Computed values

| formula | case | functional | remark | largest change in d(Mo–Cl) from the free to the adsorbed molecule [angstrom] | largest change in d(Mo–O) from the free to the adsorbed molecule [angstrom] |
|---|---|---|---|---|---|
| adsorbed MoO2Cl2 on clean RuAl(110) | molecular adsorbate, areal density 1.00 nm⁻² | r²SCAN+rVV10 | partly dissociated, with a bond stretched by over 18%; at best metastable, as a reacted form is lower in r2SCAN+rVV10 | 0.531 | 0.275 |